r2SCAN with independent particles and HSE06's gap, where absorption reaches 1 per μm predicts that Ga3AlO6 (P-1) (remark: by direct transitions alone, 0.10 eV above the indirect gap) has an E(α = 1 μm⁻¹) of 4.73 eV. r2SCAN with independent particles and HSE06's gap, where absorption reaches 1 per μm gives ordered Ga0.5Al0.5N (Pmc2_1, no. 26) an E(α = 1 μm⁻¹) of 4.40 eV. r2SCAN with independent particles and HSE06's gap, where absorption reaches 1 per μm predicts that CuPt-ordered In0.5Ga0.5P (gap: HSE06, wavelength: 589, thickness: 500) has an E(α = 1 μm⁻¹) of 1.65 eV. r2SCAN with independent particles and HSE06's gap, where absorption reaches 1 per μm predicts that BaY2Te4 (Pnma, no. 62) (gap: HSE06, wavelength: 750, thickness: 500) (remark: 0.72 eV above the gap) has an E(α = 1 μm⁻¹) of 2.19 eV. r2SCAN with independent particles and HSE06's gap, where absorption reaches 1 per μm predicts that silicon disulfide (Fdd2, no. 43) (gap: HSE06, wavelength: 589, thickness: 500) (remark: by direct transitions alone, 0.15 eV above the indirect gap) has an E(α = 1 μm⁻¹) of 4.38 eV. r2SCAN with independent particles and HSE06's gap, where absorption reaches 1 per μm gives CaSi2O5 (Pbam, no. 55) an E(α = 1 μm⁻¹) of 7.53 eV. r2SCAN with independent particles and HSE06's gap, where absorption reaches 1 per μm gives ordered Sc0.5Ga0.5N (Pna2_1, no. 33) an E(α = 1 μm⁻¹) of 4.69 eV. r2SCAN+rVV10 with independent particles and HSE06's gap, where absorption reaches 1 per μm predicts that Mg3HgSe4 (P-43m) (gap: HSE06, wavelength: 589, thickness: 500) has an E(α = 1 μm⁻¹) of 2.35 eV. r2SCAN+U+rVV10 with independent particles and r2SCAN+U+rVV10's gap, where absorption reaches 1 per μm predicts that K3Mo2Br9 (P6_3/m, no. 176) has an E(α = 1 μm⁻¹) of 3.34 eV. r2SCAN+U with independent particles and HSE06's gap, where absorption reaches 1 per μm gives cubic zirconium vanadate (Pa-3, no. 205) (gap: HSE06, wavelength: 248, thickness: 500) (remark: by direct transitions alone, 0.11 eV above the indirect gap) an E(α = 1 μm⁻¹) of 4.16 eV. r2SCAN with independent particles and HSE06's gap, where absorption reaches 1 per μm predicts that RbSb (P2_12_12_1, no. 19) has an E(α = 1 μm⁻¹) of 1.12 eV. an independent-particle absorption spectrum (r2SCAN, shifted to HSE06's gap) predicts that Mn6O11(OH) (Cc, no. 9) (remark: by direct transitions alone, 0.30 eV above the indirect gap) has an E(α = 1 μm⁻¹) of 1.64 eV.